Simulation summary

[DFT (LDA)] MgIrGe (P-62m), Al substituting for Ge (next to 3 Ir and 6 Mg), 1 in 9 (remark: doubtful: it includes the strain energy of another functional's geometry): substitution energy = 0.13 eV
[DFT-r2SCAN] FeIn2Se4 (I-4), Bi substituting for Fe, 1 in 5: substitution energy = 1.10 eV
[optB88-vdW] Na2YBiTe4 (P2/m), Sn dopant on a Bi site (Sn_Bi), 1 in every 4 substituted (remark: doubtful: it includes the strain energy of another functional's geometry): substitution energy = 0.30 eV
[r2SCAN+SOC] MgLa2Zn4In3 (C222), Ge dopant on an In site (Ge_In) (4-fold site), 1 in every 9 substituted (remark: doubtful: it includes the strain energy of another functional's geometry): substitution energy = 0.14 eV
[DFT-r2SCAN] Ag3CuAl3 (I4mm), Li dopant on an Ag site (Li_Ag) (next to 4 Ag, 5 Al and 4 Cu), 1 in every 15 substituted: substitution energy = -0.54 eV
[DFT-PBEsol] Hf2Zr2NbN5 (I4mm), P dopant on a N site (P_N) (next to 4 Hf and 2 Zr), 1 in every 25 substituted (remark: doubtful: two programs disagree under PBEsol): substitution energy = 3.55 eV
[r2SCAN-L] Hf4Zr3Ti (Pmn21), Sc dopant on a Zr site (Sc_Zr) (site 1 of 2), 1 in every 12 substituted (remark: doubtful: it includes the strain energy of another functional's geometry): substitution energy = -0.07 eV
[r2SCAN+SOC] Fr3Bi (Fm-3m), Te dopant on a Bi site (Te_Bi), 1 in every 8 substituted (remark: doubtful: it includes the strain energy of another functional's geometry): substitution energy = -1.06 eV
[DFT-r2SCAN] Ir3Si (I4/mcm), Pb dopant on a Si site (Pb_Si), 1 in every 8 substituted: substitution energy = 4.19 eV
[PET-OMat-S (machine-learned potential)] Pb2SSe (Pm), N dopant on a S site (N_S) (site 2 of 3), 1 in every 6 substituted: substitution energy = 3.19 eV
[DFT-PBEsol] L12 PdCu3, Bi dopant on a Pd site (Bi_Pd), 1 in every 8 substituted: substitution energy = 1.29 eV
[OFR2] BaPt4Si4 (I4/m), La dopant on a Ba site (La_Ba), 1 in every 4 substituted (remark: doubtful: it includes the strain energy of another functional's geometry): substitution energy = 0.04 eV
[PET-OMat-S (machine-learned potential)] antiperovskite Ni3InN, Sc dopant on an In site (Sc_In), 1 in every 8 substituted: substitution energy = -1.02 eV
[DFT-r2SCAN] perovskite LaInO3, Lu dopant on a La site (Lu_La), 1 in every 8 substituted: substitution energy = 0.36 eV
[r2SCAN+D3(BJ)-ATM] Y2ZnAl (Fm-3m), Ag dopant on a Zn site (Ag_Zn), 1 in every 8 substituted: substitution energy = 0.23 eV
[DFT-HSE06] Y4Rh3Au (P4/mmm), Lu dopant on an Y site (Lu_Y) (13-fold site), 1 in every 16 substituted (remark: doubtful: it includes the strain energy of another functional's geometry): substitution energy = -0.09 eV
[r2SCAN+rVV10] ZrNi2Si2 (I4/mmm), Zn dopant on a Ni site (Zn_Ni), 1 in every 10 substituted: substitution energy = 1.13 eV
[PET-OMat-S (machine-learned potential)] HfZrCu2Sn4 (P4mm), Y dopant on a Zr site (Y_Zr), 1 in every 4 substituted: substitution energy = -0.54 eV
[MACE-MPA-0 (machine-learned potential)] WMoRhAl5 (P4/mmm), Zn dopant on an Al site (Zn_Al) (next to 6 Al, 2 Mo, 2 Rh and 2 W), 1 in every 20 substituted: substitution energy = -0.02 eV
[DFT-PBEsol] fluorite-type PtSn2, Ti dopant on a Sn site (Ti_Sn), 1 in every 16 substituted (remark: doubtful): substitution energy = -0.67 eV
[r2SCAN+SOC] TaNbN2 (P321), As dopant on a N site (As_N) (next to 2 Nb and 3 Ta), 1 in every 18 substituted (remark: doubtful: it includes the strain energy of another functional's geometry): substitution energy = 5.78 eV
[SevenNet-0 (machine-learned potential)] Ba2Al4Si3Ge (C222), As dopant on a Si site (As_Si) (5-fold site), 1 in every 9 substituted (remark: doubtful: it relaxed to a cell whose proportions differ from the given one's by over 8%): substitution energy = -0.45 eV
[BLYP] rhombohedral LaGaO3 (R-3c), Ba substituting for La, 1 in 8 (remark: doubtful: it includes the strain energy of another functional's geometry): substitution energy = 3.69 eV
[vdW-DF3-opt2] ZrS (P4/nmm), La dopant on a Zr site (La_Zr), 1 in every 16 substituted (remark: doubtful: it includes the strain energy of another functional's geometry): substitution energy = -0.41 eV
[DFT-r2SCAN] TaIr (Pmma), W dopant on an Ir site (W_Ir) (site 1 of 2), 1 in every 12 substituted: substitution energy = 1.88 eV
[DFT-r2SCAN] PdAl (P213), Ni dopant on an Al site (Ni_Al), 1 in every 16 substituted: substitution energy = 2.19 eV
[r2SCAN+SOC] NbMoSi2C4 (P3m1), Ta dopant on a Mo site (Ta_Mo), 1 in every 4 substituted: substitution energy = -1.21 eV
[OFR2] Sc3Ir2Ga3 (P31m), Lu dopant on a Sc site (Lu_Sc), 1 in every 9 substituted (remark: doubtful: it includes the strain energy of another functional's geometry): substitution energy = 0.12 eV
[WC] In2Ga5P7 (Cm), Sn substituting for In (site 2 of 2), 1 in 4 (remark: doubtful: it includes the strain energy of another functional's geometry): substitution energy = 1.21 eV
[r2SCAN+D3(BJ)] Rb2CdSnCl6 (R-3), Ba dopant on a Rb site (Ba_Rb), 1 in every 8 substituted (remark: doubtful): substitution energy = -0.71 eV
[rMS-RPBEl] SrRuSi3 (I4mm), As substituting for Si (4-fold site), 1 in 27 (remark: doubtful: it includes the strain energy of another functional's geometry): substitution energy = -0.35 eV
[SevenNet-l3i5+D3(BJ) (machine-learned potential)] CrS2 (R3m), P substituting for S (site 1 of 2), 1 in 32 (remark: doubtful: it relaxed to a cell whose proportions differ from the given one's by over 8%): substitution energy = 0.37 eV